Task: estimate the r2SCAN result for an extra Mo atom in amorphous sp²-bonded BN (charge +2, mean over cells' lowest sites) (remark: this method missed its lab check; the glass is a bond-switching model).
Answer: distance from Mo to its nearest atom 2.05 Å

Task: estimate the PBEsol result for Mo_Ta at a ⟨100⟩-type edge dislocation in cubic elemental tantalum (Ta) in No. 229 (b = ⟨100⟩, line direction ⟨011⟩, slip plane (011), defect spacing of 9.3 Å along the line).
Answer: distance from Mo to its nearest atom (in the bulk) 2.79 Å and Löwdin charge of Mo (in the bulk) 0.08 e